First-principles data

When an O atom (bonded to 1 In, 1 Ga and 1 Zn; 3.05 Å from the defect) at interstitial H (charge -1; as H on metal; nearest metals Ga at 1.5 Å, Ga at 3.2 Å and In at 4.0 Å) in a-InGaZnO₄ (low density, 4.75 g/cc) is calculated with LAK on r²SCAN geometries (remark: such values missed their lab check; a learned potential made the glass; usually not the lowest form at this charge), the NQCC C_Q for ¹⁷O is 5.56 MHz.
When an O atom (bonded to 4 Zn; 2.76 Å from the defect) at an O vacancy (charge 0; the missing O was bonded to 4 Zn; nearest metals Zn at 1.4 Å, Zn at 1.9 Å, Zn at 1.9 Å, Ga at 3.3 Å and Zn at 3.5 Å) in non-crystalline Ga-Zn oxide of metal composition Ga:Zn = 1:5 is calculated with r2SCAN meta-GGA (remark: such values missed their lab check; a learned potential made the glass), the NQCC C_Q for ¹⁷O is -2.66 MHz and the electric field gradient asymmetry parameter is 0.34.
When the gas-phase dissociative ionization e⁻ + BFCl2 → BFCl + Cl⁺ + 2 e⁻ is calculated with B2GP-PLYP-D3(BJ)//ωB97X-D3(BJ) (remark: not checked against measurements), the thermodynamic threshold (T = 0 K) is 17.97 eV.
When the reaction Ga* + 3 F* + 2 Si(CH3)3(OCH3)(g) → Ga vacancy + GaF(OCH3)2(g) + 2 SiF(CH3)3(g) at a top Ga atom (originally bonded to 3 F and 2 O) on fluorinated β-Ga2O3(010), with 11.6 F per nm² (1.37 nm² cell) is calculated with r²SCAN+rVV10 (remark: this method missed its lab check on which materials etch; the surface is metastable, as it has a lower form), the overall energy of reaction per atom etched is 4.35 eV.
We ran PBE0-D3(BJ)//ωB97X-D3(BJ) on the gas-phase dissociative electron attachment e⁻ + Nb(NEt2) → Nb + NEt2⁻ (remark: not checked against measurements) and found that its thermodynamic threshold (T = 0 K) is 2.75 eV.
When an O atom (bonded to 2 In, 1 Ga and 1 Zn; 3.01 Å from the defect) at interstitial H (charge -1; as H on metal; nearest metals In at 1.9 Å, In at 2.0 Å, Ga at 2.8 Å, Ga at 3.0 Å and In at 3.3 Å) in amorphous In-Ga-Zn oxide (In:Ga:Zn = 2:2:1) is calculated with LAK on r²SCAN geometries (remark: such values missed their lab check; a learned potential made the glass; usually not the lowest form at this charge), the NQCC C_Q for ¹⁷O is -1.54 MHz.
We ran optB88-vdW//rev-vdW-DF2 on the (110) facet of RhAl, Al/Rh-terminated, with adsorbed OH (periodic surface cell of 1.01 square nanometres) (remark: not checked against measurements) and found that its integral formation energy per adsorbate at 1.0 nm⁻², H₂O(g)/H₂(g) references is -0.76 eV and its integral formation energy per adsorbate at 4.0 nm⁻², H₂O(g)/H₂(g) references is -0.85 eV.
When CH₂N* dissociation to HCN* + H* on Si-terminated PtSi(011) (cell axes ordered b < a < c) is calculated with harmonic transition-state theory on optB88-vdW//rev-vdW-DF2 (remark: the same calculation in rev-vdW-DF2 missed its lab check on barriers), the log10(k_f/s⁻¹) at 200 °C is 2.3, the log10(k_f/s⁻¹) at 300 °C is 4.2, the log10(k_f/s⁻¹) at 400 °C is 5.5 and the common logarithm of the rate constant of the back reaction in s⁻¹ per site, at 300 °C and unit coverages is 5.8.
When the reaction Ir(Cp)* + O* → Ir* + cyclo[CH(O)CHCHCHCH]* on Ir(211) is calculated with r²SCAN+rVV10//rev-vdW-DF2 (remark: the same calculation in rev-vdW-DF2 missed its lab check; the saddle is only one stage's, and another may be higher; a much lower path may exist; DFT didn't follow the whole path), the transition-state energy relative to the separately adsorbed reactants is 2.45 eV.
When interstitial O next to interstitial O in β-Si3N4 (space group P63/m) (charge -1, spin 1/2, about C1 symmetry, nucleus: O with 2 Si at 1.64 to 1.69 Å, part of the defect, 2.24 Å from the atom with the most spin) is calculated with PBEsol on HSE06 geometries, the Fermi contact hyperfine coupling a_iso of ¹⁷O is -25.1 MHz, the ¹⁷O anisotropic hfi parameter (A∥ − a)/2 is -17.1 MHz, the eQV_zz/h at the ¹⁷O nucleus is -3.78 MHz and the spin density integrated over the atom's Voronoi cell is 0.100 electrons.
We ran r²SCAN+rVV10//rev-vdW-DF2 on the reaction Mo(EtCp)2* → Mo(cyclo[C(CHCH3)CHCHCHCH])(EtCp)* + H* on Mo(110) (remark: the same calculation in rev-vdW-DF2 missed its lab check) and found that its barrier height from the adsorbed reactant to the transition state is 0.57 eV.
We ran DFT (PBEsol) on the band of the rock of CH3 bonded to Si (mixed with the antisymmetric Si-C stretch of CH3 bonded to Si; the 2nd highest in wavenumber of 3 such; 2 modes per cell) at the reacting site after the step SiMe3Cl → SiMe3* + Cl* on clean p(2×2)-reconstructed Si(100) surface with asymmetric dimers (slab model with a cell area of 1.2 nm²) (remark: the product may have lower forms) and found that its harmonic freq. (intensity-weighted avg.) is 719 cm⁻¹.